Calculated properties

Ru in place of one Ni atom 1.4 Å below the Al-terminated NiAl(100) surface / BEEF-vdW on rescaled rev-vdW-DF2 geometries (remark: the same calculation in rev-vdW-DF2 missed its lab check on pure metals) / ΔE_seg (this site minus the equivalent site at 4.3 Å depth) -0.26 eV
cadmium selenide (CdSe) in #186, In substituting for Cd at the I2 intrinsic stacking fault on (0001), charge +1 / HSE06 on r²SCAN geometries (VASP) (remark: not checked against measurements; uncertain by about 0.01 eV from the potential step across the fault) / dopant segregation energy at the site closest to the fault plane, taken from the side of the polar fault with the lower dopant energy, negative values meaning segregation is favored 0.026 eV / dopant segregation energy at the most favorable site near the fault, taken from the side of the polar fault with the lower dopant energy, negative values meaning segregation is favored -0.001 eV
elemental silver (Ag) in #225, Pb substituting for Ag at the (111) coherent twin boundary / PBEsol on rescaled r²SCAN geometries (VASP) (remark: not checked against measurements) / segregation energy at the site closest to the fault plane (negative = bound) -0.034 eV